First-principles data

Within r2SCAN meta-GGA, a chlorine atom occupying an oxygen lattice site (Cl_{O}) in monoclinic ZrO2 in P2_1/c, #14 (O site, CN = 3 (Zr), d_avg = 2.09 Å, M = 1 μB (q = +2), 0 μB (q = +1)) (remark: one charge is never the lowest (negative U); one charge would lose its carrier to a band) is found to have a generalized coordinate change ΔQ, charge states +2/+1 of 2.59 amu^½ Å and a largest single-atom relaxation between charge states +2 and +1 of 0.25 Å. A hydrogen interstitial defect neighboring a niobium atom occupying a hafnium lattice site (H_{i}–Nb_{Hf}) in monoclinic HfO2 in P2_1/c, #14 (spin magnetic moments of 1 and 2 μB in charge states -1 and -2, respectively, metastable in charge state -1) was studied in HISS (remark: the pair isn't bound at some charges), where its generalized coordinate change ΔQ, charge states -1/-2 equals 1.57 amu^½ Å and its largest single-atom relaxation between charge states -1 and -2 equals 0.13 Å. Within HISS, a chromium atom occupying a zinc lattice site (Cr_{Zn}) in B4 ZnO (spin state with total moment 2 μB for defect charge +2 and 3 μB for defect charge +1) is found to have a generalized coordinate change ΔQ, charge states +2/+1 of 2.18 amu^½ Å and a largest single-atom relaxation between charge states +2 and +1 of 0.19 Å. A vacant nitrogen site neighboring a phosphorus atom occupying a silicon lattice site (Va_{N}–P_{Si}) in β-Si3N4 (N site, CN = 3 (Si), d_avg = 1.74 Å, M = 0 μB (q = 0), 1 μB (q = -1)) was studied in HISS (remark: one charge is never the lowest (negative U)), where its generalized coordinate change ΔQ, charge states 0/-1 equals 1.73 amu^½ Å and its largest single-atom relaxation between charge states 0 and -1 equals 0.15 Å. Within HSE06 hybrid DFT, a silicon self-interstitial neighboring a substitutional antimony impurity (Si_{i}–Sb_{Si}) in c-Si (magnetic moment 0 μB in charge state +1 and 1 μB in charge state 0, metastable configuration in charge states +1 and 0) is found to have a generalized coordinate change ΔQ, charge states +1/0 of 1.17 amu^½ Å and a largest single-atom relaxation between charge states +1 and 0 of 0.09 Å. Within DD-r2SCAN, Ge on Si's site next to Si on C's site in 4H-SiC in P63mc (on the hexagonal site of Si and the quasi-cubic site of C, net spin 1 μB at charge +1 and 0 μB at charge 0) (remark: the same atoms are lower as another defect) is found to have a generalized coordinate change ΔQ, charge states +1/0 of 0.75 amu^½ Å and a largest single-atom relaxation between charge states +1 and 0 of 0.05 Å. A hydrogen interstitial defect neighboring a carbon atom occupying an oxygen lattice site (H_{i}–C_{O}) in α-Al2O3 (spin state with total moment 0 μB for defect charge +1 and 1 μB for defect charge 0) was studied in DD-r2SCAN, where its generalized coordinate change ΔQ, charge states +1/0 equals 3.73 amu^½ Å and its largest single-atom relaxation between charge states +1 and 0 equals 0.68 Å. Within HSE06 hybrid DFT, an iridium atom occupying an aluminum lattice site (Ir_{Al}) in w-AlN (spin state with total moment 1 μB for defect charge -3 and 0 μB for defect charge -4) (remark: an unsure charge correction) is found to have a generalized coordinate change ΔQ, charge states -3/-4 of 4.69 amu^½ Å and a largest single-atom relaxation between charge states -3 and -4 of 0.29 Å. A tungsten atom occupying a titanium lattice site (W_{Ti}) in rutile TiO2 in P4_2/mnm, #136 (spin state with total moment 0 μB for defect charge +2 and 1 μB for defect charge +1) was studied in HISS (remark: depends on the cell's size), where its generalized coordinate change ΔQ, charge states +2/+1 equals 2.18 amu^½ Å and its largest single-atom relaxation between charge states +2 and +1 equals 0.11 Å. Si on B's site in BN in F-43m (net spin 1 μB at charge 0 and 0 μB at charge -1) was studied in DD-r2SCAN (remark: one charge is never the lowest (negative U)), where its generalized coordinate change ΔQ, charge states 0/-1 equals 2.41 amu^½ Å and its largest single-atom relaxation between charge states 0 and -1 equals 0.47 Å. A vacant nitrogen site neighboring an aluminum atom occupying a gallium lattice site (Va_{N}–Al_{Ga}) in hexagonal GaN (spin state with total moment 0 μB for defect charge +3 and 1 μB for defect charge +2) was studied in HISS (remark: one charge is never the lowest (negative U); the pair isn't bound at some charges), where its generalized coordinate change ΔQ, charge states +3/+2 equals 3.79 amu^½ Å and its largest single-atom relaxation between charge states +3 and +2 equals 0.30 Å. Within HISS, a fluorine atom occupying an oxygen lattice site (F_{O}) in alpha-quartz GeO2 in P3_121, #152 (spin magnetic moments of 1 and 0 μB in charge states 0 and -1, respectively, metastable in charge state 0) (remark: one charge is never the lowest (negative U); it has rearranged away from the named sites) is found to have a generalized coordinate change ΔQ, charge states 0/-1 of 10.95 amu^½ Å and a largest single-atom relaxation between charge states 0 and -1 of 0.96 Å. Within DD-r2SCAN, an aluminum atom occupying a tin lattice site (Al_{Sn}) in rutile SnO2 in P4_2/mnm, #136 (spin state with total moment 2 μB for defect charge +1 and 1 μB for defect charge 0) is found to have a generalized coordinate change ΔQ, charge states +1/0 of 3.22 amu^½ Å and a largest single-atom relaxation between charge states +1 and 0 of 0.19 Å. A vacant indium site neighboring a nitrogen atom occupying an oxygen lattice site (Va_{In}–N_{O}) in bixbyite In2O3 (6-coordinate In site, mean In–O bond length 2.19 Å, spin-only moments 1 μB (charge +1) and 2 μB (charge 0), charge +1 in a higher-lying local minimum) was studied in HSE06 hybrid DFT (remark: one charge is never the lowest (negative U)), where its generalized coordinate change ΔQ, charge states +1/0 equals 4.25 amu^½ Å and its largest single-atom relaxation between charge states +1 and 0 equals 0.53 Å. Within HSE06 hybrid DFT, Tc on C's site in C in Fd-3m (net spin 2 μB at charge +1 and 1 μB at charge 0) is found to have a generalized coordinate change ΔQ, charge states +1/0 of 0.19 amu^½ Å and a largest single-atom relaxation between charge states +1 and 0 of 0.01 Å. Within HSE06 hybrid DFT, a fluorine interstitial defect neighboring a hafnium atom occupying a silicon lattice site (F_{i}–Hf_{Si}) in α-quartz SiO2 (spin magnetic moments of 1 and 0 μB in charge states 0 and -1, respectively, metastable in charge state 0) is found to have a generalized coordinate change ΔQ, charge states 0/-1 of 3.72 amu^½ Å and a largest single-atom relaxation between charge states 0 and -1 of 0.38 Å. interstitial O near the interface of SiO2 on 4H-SiC(11-20) (3.5 Å into the amorphous SiO2 from interface 1, bonded to 1 O + 1 Si at charge +1, bonded to 2 Si at charge -2) was studied in HSE06 hybrid DFT (remark: one site in one model; a metastable level; the defect moves or rebonds away from this site; not converged with the cell's size; this method missed its lab check; includes rebonding), where its offset ΔQ of the potential energy minima in the configuration coordinate diagram, 0/-1 equals 16.4 amu^½ Å. An aluminum atom occupying a silicon lattice site (Al_{Si}) in ZrSiO4 in I4_1/amd, #141 (spin state with total moment 2 μB for defect charge +1 and 1 μB for defect charge 0) was studied in HSE06 hybrid DFT (remark: the same atoms are lower as another defect), where its generalized coordinate change ΔQ, charge states +1/0 equals 2.30 amu^½ Å and its largest single-atom relaxation between charge states +1 and 0 equals 0.17 Å.